{"formula": "Ge", "sg": "Fd-3m, cubic", "case": "ordered alloy formed by replacing 1 out of every 16 Ge atoms with In, F-43m Ge15In cell, zero net charge, [111] tensile loading, transverse and shear stresses relaxed", "xc": "DFT (r2SCAN)", "spacing of the Ge-Ge neighbours stretched most by the load at 12.5% strain in tension [Å]": 2.771, "spacing of the Ge-Ge neighbours stretched most by the load at 15% strain in tension [Å]": 2.858, "spacing of the Ge-Ge neighbours stretched most by the load at 17.5% strain in tension [Å]": 2.970, "spacing of the Ge-Ge neighbours stretched most by the load at 20% strain in tension [Å]": 3.091}